DFT results

[r²SCAN+rVV10] Cl/α-cristobalite SiO2(101) at a coverage of 4.9 nm⁻², etch step (*O)3SiCl + HF(g) + HF(g) → (*O)3SiF + HCl(g) + HF(g) (HF replacing Cl, with a second HF as the proton's relay), 1.63 nm² supercell: Si-F distance at the transition state (a bond that the reaction forms) = 1.85 Å, F-H distance at the transition state (a bond that the reaction forms) = 1.20 Å, Cl-H distance at the transition state (a bond that the reaction forms) = 1.70 Å, F-H distance at the transition state (a bond that the reaction breaks, shorter of two) = 1.05 Å, F-H distance at the transition state (a bond that the reaction breaks, longer of two) = 1.10 Å, scissile Si–Cl bond length in the transition structure = 2.29 Å